Computed values

formula	space group	functional	remark	formation energy from the elements [eV/atom]
MgCd2ZnO4	Pm	TPSS	doubtful: it includes the strain energy of another functional's geometry	-1.52